Simulation summary

InAl3P3As (R3m, #160), neutral In-on-P antisite defect (InP) (next to 1 Al and 3 In), 32-atom simulation cell, with respect to the elemental phases by PBEsol (remark: doubtful) => E_form 2.69 eV
HfCo2P2 (P-3m1, #164), neutral interstitial N (N_{i}), 30-atom simulation cell, with respect to the elemental phases by PET-OMat-S (machine-learned potential) => E_form 1.21 eV
TaCoSi (Pnma, #62), neutral Ta-site vacancy (VTa), 24-atom simulation cell, with respect to the elemental phases by r2SCAN => E_form 3.75 eV
LaCu2Zn10 (P-1, #2), neutral interstitial O (O_{i}), 26-atom simulation cell, with respect to the elemental phases by r2SCAN => E_form -2.49 eV